formula & space group & theory & magnetic moment [μ_B/atom] \\
\hline
SrBaB$_{2}$O$_{5}$ & P4/nbm, no. 125 & r2SCAN & 0.00 \\